[r²SCAN+rVV10] NaCl-type InTe(100)/monoclinic HfZrO4(001) [ferroelectric hafnia (100)] (remark: this method failed a lab check: work of separation): work of interfacial separation = 0.49 J/m2
[r²SCAN+rVV10] cubic AlAs(110)/orthorhombic LaGaO3(100): work of interfacial separation = 1.94 J/m2, shortest distance across the interface = 1.82 Å, interfacial dipole = 1.90 eV
[r²SCAN+rVV10 with HSE06 band edges] t-HfO2(100) on cubic CdS(110): valence band lineup (HfO2 measured from CdS) = -1.42 eV, conduction band lineup (HfO2 measured from CdS) = 2.77 eV
[r²SCAN+rVV10 with HSE06 band edges] film of orthorhombic Ti3B4(001) on cubic Na2S(110) (remark: this method failed a lab check: a barrier's change between two metals on one substrate): electron injection barrier = 0.44 eV, hole injection barrier = 3.14 eV
[r2SCAN] interstitial fluorine impurity at the interface between Al(001) and Si(001), impurity sheet density 1.69×10¹⁴ cm⁻² (remark: another sort of site lies lower; a lone dopant may differ; an idealized interface; this method failed its lab check): change in electron barrier height upon doping = 0.00 eV
[r²SCAN+rVV10] cubic CaF2(110)/orthorhombic CaBr2(110): work of interfacial separation = 0.16 J/m2, shortest distance across the interface = 2.98 Å, interfacial dipole = -0.24 eV
[r²SCAN with HSE06 band edges] Hf in contact with α-Ga2O3(0001) (remark: this method failed its lab check): electron injection barrier = -0.49 eV, hole injection barrier = 5.12 eV
[HSE06 + SOC] Zn0.5625Cd0.4375Se0.375Te0.625/CdSe heterojunction, (001) orientation, at the in-plane lattice constant of GaSb: conduction band lineup (CdSe measured from Zn0.5625Cd0.4375Se0.375Te0.625) = -0.647 eV, valence band lineup (Zn0.5625Cd0.4375Se0.375Te0.625 measured from CdSe) = 0.591 eV, calculated band gap E_g of Zn0.5625Cd0.4375Se0.375Te0.625 = 1.444 eV, calculated band gap E_g of CdSe = 1.388 eV